Simulation summary

[r²SCAN+U] CdFeO₁₂P₃Ti [#161]: quadrupole coupling size (Ti) = 0.715 MHz, highest NQR line (Ti) = 0.153 MHz, field gradient Vzz (P) = 1.78 ×10²¹ V/m², field gradient's asymmetry (P) = 0.84
[r²SCAN+U] FeSc2NpO8 [Cmmm]: energy above hull = 110 meV/atom, density = 5.80 g/cm³